Within MACE-MPA-0 (machine-learned potential), MoCo4Pt (F-43m) is found to have a GH of 103.1 GPa, a Young's modulus (Voigt–Reuss–Hill average) of 267.3 GPa, an elastic stiffness c11 of 344.4 GPa, an elastic stiffness c12 of 156.2 GPa, an elastic stiffness c44 of 109.5 GPa and a ν (Hill average) of 0.296. Ag2CdSiSTe3 (P1) (P1-type order, 67% pairs of dissimilar atoms) was studied in HSE06 hybrid DFT, where its volume per atom equals 29.2 Å3/atom.